Computed values

scalar-relativistic r²SCAN gives the isolated neutral Si–P diatomic system (lowest electronic state found, head-on collision, vs. center-of-mass energy) (remark: not checked against measurements) a classical turning point at 1000 eV of 0.4055 angstrom and a classical turning point at 3000 eV of 0.2448 angstrom.
scalar-relativistic MP2 predicts that the isolated neutral Cl–Xe diatomic system (lowest electronic state found, head-on collision, vs. center-of-mass energy) (remark: not checked against measurements) has a classical turning point at 1 eV of 2.331 angstrom, a classical turning point at 3 eV of 2.083 angstrom, a classical turning point at 10 eV of 1.773 angstrom, a classical turning point at 30 eV of 1.471 angstrom, a classical turning point at 100 eV of 1.156 angstrom and a classical turning point at 300 eV of 0.859 angstrom.
scalar-relativistic PBE0 gives the isolated neutral Hf–Pt diatomic system (lowest electronic state found, head-on collision, vs. center-of-mass energy) (remark: not checked against measurements; lacks spin-orbit coupling, which matters here) a classical turning point at 1 eV of 1.763 angstrom, a classical turning point at 3 eV of 1.715 angstrom, a classical turning point at 10 eV of 1.604 angstrom, a classical turning point at 30 eV of 1.437 angstrom and a classical turning point at 100 eV of 1.207 angstrom.
scalar-relativistic MP2 predicts that the isolated neutral V–Cu diatomic system (lowest electronic state found, head-on collision, vs. center-of-mass energy) (remark: not checked against measurements) has a classical turning point at 3000 eV of 0.3596 angstrom.